AlMnTlF6 (P312, #149), neutral H in an interstitial position (H_i), 27-atom cell, from the pure elements by DFT (PBEsol) -> formation energy 1.38 eV
Cd4Hg4S5Te3 (Pm), neutral Hg vacancy (site 2 of 4), 32-atom cell, from the pure elements by DFT (r2SCAN) (remark: doubtful) -> formation energy 1.44 eV
InCuHfSe3 (Cmcm), neutral Cu-on-Hf antisite, 36-atom cell, from the pure elements by DFT (PBEsol) -> formation energy 4.40 eV
RbBC4N4 (rubidium tetracyanoborate) (I41/a, #88), neutral C-on-B antisite (CB), 40-atom cell, from the pure elements by hybrid DFT (HSE06) (remark: doubtful: it includes the strain energy of another functional's geometry) -> formation energy 5.41 eV
CsGeO6I (P312, #149), neutral I self-interstitial (I_i), 27-atom cell, from the pure elements by DFT (PBEsol) -> formation energy 1.80 eV
Mg2STe (I-42d, #122), neutral Mg vacancy defect (VMg), 32-atom cell, from the pure elements by SG4 -> formation energy 3.78 eV
AlTlLi2Se4 (I-4, #82), neutral Se vacancy defect (VSe), 32-atom cell, from the pure elements by DFT (r2SCAN) -> formation energy 2.05 eV
LaPtNiAl (R3m), neutral Ni-on-Al antisite, 32-atom cell, from the pure elements by MACE-MPA-0 (machine-learned potential) -> formation energy 1.26 eV
Zr3Ti3GeSi2 (P31m), neutral Ti vacancy, 27-atom cell, from the pure elements by hybrid DFT (HSE06) (remark: doubtful: it includes the strain energy of another functional's geometry) -> formation energy 3.06 eV
PtNi2Ga (I-4m2), neutral Ga-on-Pt antisite, 32-atom cell, from the pure elements by MS-PBEl (remark: doubtful: it includes the strain energy of another functional's geometry) -> formation energy -0.01 eV
Bi4Se2S (R-3m), neutral Bi-on-Se antisite, 28-atom cell, from the pure elements by SevenNet-0 (machine-learned potential) (remark: doubtful: it includes the strain energy of another functional's geometry) -> formation energy 1.14 eV
SnGa2Ag9 (P4/mmm, #123), neutral Ga vacancy defect (VGa), 24-atom cell, from the pure elements by DFT (LDA) (remark: doubtful: it includes the strain energy of another functional's geometry) -> formation energy 1.24 eV
Ba2AuGa3Al4 (P-4m2), neutral Al-on-Ga antisite (5-fold site), 30-atom cell, from the pure elements by PET-OMat-S (machine-learned potential) -> formation energy 0.36 eV
Ga2Te5 (C2/m), neutral Te-on-Ga antisite, 35-atom cell, Te-rich by BEEF-vdW (remark: doubtful: it includes the strain energy of another functional's geometry) -> formation energy 1.19 eV
Al2GaSc4N7 (Cm, #8), neutral N vacancy defect (VN) (site 3 of 7), 28-atom cell, from the pure elements by DFT (PBEsol) -> formation energy 2.86 eV
In12ScSr3 (P4/mmm, #123), neutral In vacancy defect (VIn) (site 5 of 5), 32-atom cell, from the pure elements by DFT (r2SCAN) -> formation energy 0.82 eV